Simulation summary

RPBE predicts that Sn diffusion in bulk Ir (remark: the same calculation in r2SCAN missed its lab check) has an energy of the substitutional Sn above the most stable state of Sn there of 0.00 eV and an energy of the pair of substitutional Sn and a vacancy on Ir sites above the most stable state of Sn there of 1.12 eV.

r2SCAN predicts that tin diffusion along the CSL heterointerface of Cu(111) and Ti(0001) (matched at 4:3 surface cells, rotated by 30°, Ti strained by -0.6% and -0.6%) (remark: this method missed its lab check; an idealized interface) has an energy of the substitutional Sn above the most stable state of Sn there of 0.00 eV and an energy of the pair of substitutional Sn and a vacancy on Cu sites above the most stable state of Sn there of 0.22 eV.

r2SCAN gives Sn diffusion along the coincidence interface of Cu(111) with O-terminated α-quartz SiO2(0001) (matched at 4:1 surface cells, rotated by 0°, SiO2 strained by 2.8% and 2.8%) (remark: this method missed its lab check; an idealized interface) an energy of the substitutional Sn above the most stable state of Sn there of 0.17 eV, an energy of the pair of substitutional Sn and a vacancy on Cu sites above the most stable state of Sn there of 0.00 eV and an energy of the Sn interstitial or interstitialcy above the most stable state of Sn there of 0.19 eV.